DFT results

compound  space group  theory  states at Fermi level with spin-orbit coupling [per eV per atom]
monoclinic HgAs2Cl6  C2/c  r²SCAN+rVV10  0.20